| crystal | symmetry | system | theory | remark | result | experiment |
|---|---|---|---|---|---|---|
| bixbyite In2O3 | #206 | gap: HSE06, wavelength: 589, thickness: 500 | r2SCAN with independent particles and HSE06's gap, at 589 nm | - | refractive index at 589 nm (for photon energies below the direct gap) 2.05; birefringence at 589 nm (if below the direct band gap) 0.000 | - |
| Br3Te2Y4 | #164 | - | optB86b-vdW | - | calculated band gap 0.00 eV | - |
| Mo2Ni3Si(21-30) surface | #194 | - | r2SCAN | - | specific surface energy 2.92 J m⁻² | - |
| Co10CrMn4Si5 | #166 | - | r2SCAN | - | modulus of rigidity 128 GPa; Young's modulus 326 GPa | - |
| Bi3GaS6 | #36 | neutral V_Bi center, Bi-rich chemical potentials | r2SCAN | - | defect formation energy 2.49 eV | - |
| Bi2CoTi4 | #140 | - | r2SCAN+rVV10 | - | D_calc 8.30 g/cc; formation energy with respect to competing phases -37 meV/atom; E_coh 4.59 eV per atom; density of states at the Fermi level 0.52 per eV per atom | - |
| HfO9V3 | #9 | - | r2SCAN+U | - | relative volume change on filling with lithium 0.8 %; average Li intercalation voltage 2.33 V; E_hull of the Li-filled phase (that phase excluded from the hull) 110 meV/atom; incorporated Li content x (atoms/f.u.) 1; mean binding energy of lithium atoms in the host's interstices 2.33 eV | - |
| N9Si3Y5 | #64 | - | r2SCAN | - | formation energy from the elements -1.63 eV per atom | - |
| Ba2O8SrV2 | #166 | - | r2SCAN | - | formation energy from the elements -3.12 eV per atom | - |
| O6SrTeZr | #149 | - | r2SCAN | - | formation energy from the elements -2.53 eV per atom | - |
| CuLa3Pt2 | #62 | - | r2SCAN+rVV10 | the magnetic order is undecided | maximum atomic magnetic moment μ_max 0.03 μB; magnetisation μ_0M 0.02 T; modulus of the electron spin polarization P(E_F) 9 % | - |
| Li2SnN2 | P-3m1 | - | r2SCAN | - | calculated band gap 2.54 eV | - |
| CaIn2Ni | #63 | - | r2SCAN | - | Wulff shape elongation 1.01; flatness of the Wulff construction 1.23; dominant facet family's share of the equilibrium crystal shape (ECS) area 32 %; weighted surface energy γ̄ (Wulff shape) 0.91 J m⁻²; ΔE_f (5 nm particle) -0.288 eV per atom; sphericity of the Wulff shape 0.94 | - |
| VTe4 | P4/mcc | interstitial S | r2SCAN+rVV10 | - | binding energy E_b of one inserted S atom -1.42 eV; relaxation volume Ω_rel of an interstitial sulfur atom 13.8 Å³; change in total magnetic moment of the cell on adding one S atom 2.54 μB | - |
| TiV3 | #129 | - | r2SCAN | - | modulus of rigidity 50 GPa; Young's modulus 131 GPa | - |
| GaGe7O32Zr8 | #82 | - | HSE06 | the magnetic order is undecided | maximum atomic magnetic moment μ_max 0.12 μB; magnetisation μ_0M 0.02 T | - |
| Al6Lu17O36Zr | #1 | - | r2SCAN | the magnetic order is undecided | total magnetic moment per atom 0.02 μ_B/atom | - |
| Ge2Zr3(211) surface | #127 | - | r2SCAN | - | specific surface energy 1.79 J m⁻² | - |
| GdHg(110) surface | #221 | - | r2SCAN | on (110), with the saddle 1.04 eV below the gas | E_a(CO2(g) dissociative adsorption, r2SCAN) 0.00 eV | - |
| Se2Zr | #164 | - | the study of doping limits (r2SCAN+rVV10, against HSE06's band edges) | - | p-type dopability limit above the valence band edge 0.04 eV; n-type dopability limit below the conduction-band minimum (CBM) -1.07 eV | - |
| In31NbSe32Te16 | #8 | - | r2SCAN+rVV10 | - | formation energy from the elements -0.56 eV per atom | - |
| CNNaS | #62 | - | r2SCAN+rVV10 | - | formation energy from the elements -0.46 eV per atom | formation enthalpy = -41.73 kcal/mol (thiocyanate, 298 K) |
| As8Pr3Th5 | #166 | - | r2SCAN | - | bulk modulus 93 GPa | - |
| Ba2P2Se6 | #14 | - | an optimally tuned hybrid with spin-orbit coupling | - | calculated band gap 3.82 eV | - |
| CEr2O | #15 | - | r2SCAN | 4f levels left out | calculated band gap 0.00 eV | - |
| CuRb2S4Ta | #70 | - | derived from HSE06, and from the study of self-trapping (r2SCAN, with the carrier's self-interaction removed), with any spin-orbit correction | - | calculated separation of the self-trapped hole level from the CBM (any SOC correction included in the gap) 2.78 eV | - |
| Dy2FeN3 | #71 | - | r2SCAN | - | modulus of rigidity 124 GPa; Young's modulus 307 GPa | - |
| ScCo2Si2 | I4/mmm | (001) surface, another cut, no spin | r2SCAN | - | specific surface energy 1.95 J m⁻² | - |
| stannite Cu2SiTe4Zn | - | - | an optimally tuned hybrid (PBE-based) | - | tuned SR EXX fraction 30.6 %; quadratic spread of the Wannier function used to tune the functional 3.23 Å² | - |
| GeNi2Sr | #194 | - | PBEsol | - | calculated band gap 0.00 eV | - |
| Sr15Cu8CdO24 | C2 | - | HSE06 | the magnetic order is undecided | maximum atomic magnetic moment μ_max 0.64 μB; magnetisation μ_0M 0.00 T; energy gain of the FM state over the most stable alternative spin configuration -128 meV per magnetic atom | - |
| Cr3Ir7 | #38 | - | r2SCAN | - | modulus of rigidity 171 GPa; Young's modulus 425 GPa | - |